First-principles data

Formula; Space group; System; Functional; Remark; Result; expt.
ZrTiN2; P4/mmm; (110) surface, 4.5 Å film; PBE; -; N(E) within ~0.2 eV of EF 0.572 states/eV per atom; -
YGa2(11-20) slab; P6/mmm; 10.6 Å film; PBEsol; -; N(E) within ~0.2 eV of EF 0.716 states/eV per atom; -
orthorhombic nickel monosilicide(001) slab; Pnma; 13.8 Å film; r²SCAN; -; N(E) within ~0.2 eV of EF 0.384 states/eV per atom; -
Ti2CN(10-10) slab; R-3m; 4.3 Å film; PBEsol; -; N(E) within ~0.2 eV of EF 0.769 states/eV per atom; -
HfTiSi2; Pmn2_1; -; PW91; -; N(E) within ~0.2 eV of EF 0.269 states/eV per atom; -
indium(III) telluride; R-3m; -; PBE+D3; -; N(E) within ~0.2 eV of EF 0.268 states/eV per atom; -
face-centered tetragonal indium(100) slab; -; 16.8 Å film; LDA; -; N(E) within ~0.2 eV of EF 0.427 states/eV per atom; -
NiCu2; Immm; (010) surface, 8.8 Å film; WC; doubtful; N(E) within ~0.2 eV of EF 0.760 states/eV per atom; -
Co2Ni; P-3m1; -; LDA; -; "N(E) within ~0.2 eV of EF 0.946 states/eV per atom; average band velocity magnitude at EF 3.361 10⁵ m/s; spin polarization around the Fermi energy -66.82 %; highest spin magnetic moment among all atomic sites 1.648 μ_B"; -
PtNiGe2(110) slab; Pmc2_1; 12.4 Å film; PBE; -; N(E) within ~0.2 eV of EF 0.333 states/eV per atom; -
TiNbRu2; Fm-3m; (110) surface, 8.9 Å film; PBE; doubtful; N(E) within ~0.2 eV of EF 0.744 states/eV per atom; -
Cu2Sb-type manganese aluminum germanide(100) slab; P4/nmm; 7.8 Å film; PBE; -; "N(E) within ~0.2 eV of EF 0.597 states/eV per atom; spin polarization around the Fermi energy -7.39 %; highest spin magnetic moment among all atomic sites 2.795 μ_B"; -
CaSn(010) slab; Cmcm; 11.3 Å film; PBEsol; -; N(E) within ~0.2 eV of EF 0.475 states/eV per atom; -
Ta2NbC3; P-3m1; -; PBE; -; N(E) within ~0.2 eV of EF 0.309 states/eV per atom; -
Pt2GeSi(100) slab; Pmn2_1; 5.5 Å film; optB88-vdW; -; N(E) within ~0.2 eV of EF 0.463 states/eV per atom; -
α-iron; -; -; r²SCAN; -; "N(E) within ~0.2 eV of EF 0.726 states/eV per atom; average band velocity magnitude at EF 4.424 10⁵ m/s; spin polarization around the Fermi energy -66.65 %; highest spin magnetic moment among all atomic sites 2.646 μ_B"; ordered moment = 2.18 μB (for Fe, net of 3d and 4s parts, neutron diffraction)
TiSnSSe3; Pm; two-dimensional crystal, 1 layer; PBE+D3(BJ); -; N(E) within ~0.2 eV of EF 0.201 states/eV per atom; -
ZrCoNiSi2(100) slab; I-4m2; 3.7 Å film; LDA; -; "N(E) within ~0.2 eV of EF 0.665 states/eV per atom; highest spin magnetic moment among all atomic sites 0.000 μ_B"; -
B20 manganese monosilicide(001) slab; -; 4.5 Å film; PBEsol; -; "N(E) within ~0.2 eV of EF 0.657 states/eV per atom; spin polarization around the Fermi energy -21.14 %; highest spin magnetic moment among all atomic sites 2.827 μ_B"; -
WC-type niobium nitride(11-20) slab; -; 4.4 Å film; RPBE; -; N(E) within ~0.2 eV of EF 0.883 states/eV per atom; -
CoPtGeSi; P2_1; -; LDA; -; N(E) within ~0.2 eV of EF 0.383 states/eV per atom; -
Ru2Ir(100) slab; Immm; 9.5 Å film; PBE; -; N(E) within ~0.2 eV of EF 1.345 states/eV per atom; -
SrAl2Si2(10-11) slab; P-3m1; 13.1 Å film; PBEsol; doubtful; N(E) within ~0.2 eV of EF 0.084 states/eV per atom; -
TiTa3C3(11-20) slab; R3m; 6.1 Å film; LDA; -; N(E) within ~0.2 eV of EF 0.669 states/eV per atom; -